{"compound": "gaseous Mo(PMe3)", "system": "name: (trimethylphosphine)molybdenum", "method": "B2GP-PLYP-D3(BJ)//ωB97X-D3(BJ)", "remark": "not checked against measurements; spin-contaminated; an electronic state is unsure", "anion vertical detachment energy [eV]": 0.04}
{"compound": "low-density amorphous InGaZnO₄ (4.75 g/cm³)", "system": "O atom (bonded to 1 In and 2 Ga; 3.91 Å from the defect) at an O vacancy holding one H (charge -1; as H on metal; the missing O was bonded to 1 In and 3 Zn; nearest metals Zn at 1.7 Å, In at 2.0 Å, Zn at 2.3 Å, Zn at 3.1 Å and Zn at 3.2 Å)", "method": "HSE06 on r2SCAN geometries", "remark": "such values missed their lab check; a learned potential made the glass; it may ionize in a larger cell; metals trap two of the electrons, and in HSE06 such forms are almost never as stable as charge +1", "¹⁷O quadrupolar coupling constant C_Q [MHz]": 5.23}
{"compound": "diamond cubic Si", "space_group": "Fd3̄m", "system": "N(Si) center, 1E20 defects/cm3 of charge -1, N relaxes away from the ideal site, phonon scattering by carriers not included", "method": "r2SCAN + T-matrix and Boltzmann transport", "remark": "this method missed its lab check on dopants that give free carriers", "suppression of the phonon thermal conductivity at 300 K [%]": 57, "additional thermal resistivity at 300 K [m K/kW]": 8.1}
{"compound": "pair of neutral Ti and Rb atoms in vacuum", "system": "lowest state found, V(r)/(Z_1Z_2e²/4πε_0r)", "method": "scalar-relativistic r2SCAN", "remark": "not checked against measurements; r2SCAN's free Ti atom has a configuration that isn't the lowest in CCSD(T)", "screening function φ(1.6 Å)": 0.00175, "screening function φ(1.8 Å)": 0.000906, "screening function φ(2 Å)": 0.000459, "screening function φ(2.2 Å)": 0.000227, "screening function φ(2.4 Å)": 9.29e-05, "screening function φ(2.6 Å)": 1.19e-06}
{"compound": "otherwise H-covered Si(001)-2×1", "system": "reaction SiHCl3(g) → SiHCl2* + Cl* (dissociative adsorption; SiHCl2 goes to the Ge atom and Cl to the Si atom) at the two atoms of one dimer (bare Si and bare Ge), 2.36 nm² cell", "method": "HSE06-D3(BJ)//r2SCAN+rVV10", "remark": "not checked against measurements", "adsorption energy prior to reaction, negative for binding [eV]": -0.54, "reaction energy with the separated reactants as the zero of energy, to the product [eV]": -2.40}
{"compound": "adsorbate-free Ru(0001) against model SiOCH (methylated a-SiO₂, 2.8 Si-bound CH₃ and 1.4 OH per square nanometre)", "system": "initial uptake of bis(cyclopentadienyl)ruthenium after the inhibitor aniline (100 Pa; a layer with a one-molecule gap in each cell wherever it stays), precursor pressure at the surface 10 Pa", "method": "transition-state theory on rev-vdW-DF2//r2SCAN+rVV10 (no better than guessing on published processes)", "remark": "this method missed its lab check on sticking probabilities; first steps on ideal surfaces, not a film's selectivity; one patch of a glass that a learned potential made; the slab may have a lower form; this approach missed its lab check on selectivity; uptake on Ru(0001) may be too high; uptake on SiOCH is rough", "base-10 logarithm of the uptake rate on Ru(0001) relative to SiOCH at 150 °C": 22.7, "base-10 logarithm of the uptake rate on Ru(0001) relative to SiOCH at 250 °C": 18.3, "base-10 logarithm of the uptake rate on Ru(0001) relative to SiOCH at 350 °C": 15.5}
{"compound": "the gas-phase dissociation SbFCl⁻ → SbF + Cl⁻", "method": "ωB97M-V//ωB97X-D3(BJ)", "remark": "not checked against measurements; a ground state's spin is unsure", "dissociation energy (T = 0 K) [eV]": 1.41}
{"compound": "bare Ru(0001)", "system": "reaction Hf(NMe2)4 → Hf(NMe2)3* + NMe2* (Hf(NMe2)4 = tetrakis(dimethylamido)hafnium) at a full inhibitor layer of methanethiol (bound by MeSH → CH3S* + ½ H2; 6.3 per nm²), 1.57 nm² cell", "method": "r2SCAN+rVV10", "remark": "not checked against measurements; the inhibitors move aside, over an unknown barrier", "final-state energy with products adsorbed, relative to reactants at infinite separation [eV]": 1.00}
{"compound": "gas-phase reaction [Ga(vinyl)Cl2]2 → 2 Ga(vinyl)Cl2", "method": "r2SCAN-D4//PBE0-D3(BJ)", "remark": "not checked against measurements", "enthalpy change of dissociation at 298 K [kJ/mol]": 93.7}
{"compound": "NH₂/NH-terminated β-Si₃N₄(0001) (6.0 NH₂ nm⁻², 6.0 NH nm⁻²)", "system": "reaction N-MoCl4* + NH3 + NH3 → N-MoCl3(NH2)* + NH3·HCl (co-reactant's ligand exchange; following N-H* + MoCl5 → N-MoCl4* + HCl; the grafted Mo is bonded to one N of the surface; one surface proton has also moved), 1.50 nm² simulation cell", "method": "rev-vdW-DF2//r2SCAN+rVV10", "remark": "not checked against measurements", "E_ads of both co-adsorbed molecules before reaction (negative if bound) [eV]": -1.20, "energy of reaction from isolated reactants to adsorbed products, before any product desorbs [eV]": -0.64}
{"compound": "clean α-Al₂O₃(0001) slab", "system": "F atom (bonded to C; one of 7 alike) of intact adsorbed octafluorocyclobutane, surface coverage 0.73 nm⁻²", "method": "HSE06 ΔSCF on r2SCAN+rVV10 geometries", "remark": "not checked against measurements; less sure, as electrons probably drifted into a level that the hole pulls down", "F 1s BE shift (reference: F attached to C in C₄F₈ vapor) [eV]": -0.04}
{"compound": "amorphous oxide of Ga and Zn in the atomic ratio 1:5", "system": "Zn atom (with a share of the trapped electrons; neighbours O at 1.97, 1.97 and 2.17 Å; nearest metal Zn at 2.53 Å; 2.25 Å from the defect) at an O vacancy (charge 0; the missing O was bonded to 4 Zn; nearest metals Zn at 1.5 Å, Zn at 1.6 Å, Zn at 2.3 Å, Zn at 2.4 Å and Zn at 3.6 Å)", "method": "r2SCAN ΔSCF", "remark": "not checked against measurements; a learned potential made the glass", "Zn 2p BE shift vs. mean Zn BE of the defect-free film [eV]": 0.16}
{"compound": "tetragonal (P42/nmc) Hf0.5Zr0.5O2 with Mg on 6.25% of the cation sites and compensating vacancies on 3.12% of the O sites", "system": "clamped to the polar phase's (111) plane at +2% biaxial strain, in its own lowest orientation, one quasi-random Hf15Zr15Mg2O62 cell", "method": "r2SCAN+rVV10", "remark": "the tetragonal cell is distorted, and is tetragonal only on average", "mass per unit volume [g/cm3]": 7.856, "effective polar phonon wavenumber [1/cm]": 264}
{"compound": "Si₄₆N₃₂C₂₆H₂₈ model of a-SiCN:H at 21 at% H", "system": "reaction Si-C + H2O → Si-OH + H-C of one molecule with one Si-C bond, at the bond with the most stable TS found", "method": "PBE0-D3(BJ) on r2SCAN+rVV10 geometries", "remark": "barely checked against measurements; the glass is a bond-switching model; this glass's gap and easiest reactions may be those of defects; probably about 0.2 eV too low, to judge by coupled cluster on molecules", "transition-state energy above the molecule's lowest state beside the bond [eV]": 0.58}
{"compound": "gas-phase reaction Si(NMe2)(OMe)3 → SiH(OMe)3 + MeN=CH2", "method": "PBE0-D3(BJ)", "remark": "not checked against measurements", "molar enthalpy of reaction, Δ_rH_m, at 298 K [kJ/mol]": 176.2, "reaction entropy change at 298 K, 1 bar [J/(mol K)]": 177}
{"compound": "gas-phase dissociative electron attachment e⁻ + Al(EtCp)Me2 → Al(EtCp)Me + CH3⁻", "method": "r2SCAN-D4//ωB97X-D3(BJ)", "remark": "not checked against measurements", "0 K thermochemical limit for the reaction [eV]": 3.15}